First-principles data

monoclinic HfO2(010) between Mo(110) electrodes, mean line of the regular Mo atoms inside the electrode in a stack by PBEsol on r2SCAN geometries (remark: one small model of the interface) -> standard deviation of per-atom Mo 3d shifts in the initial-state approximation 0.02 eV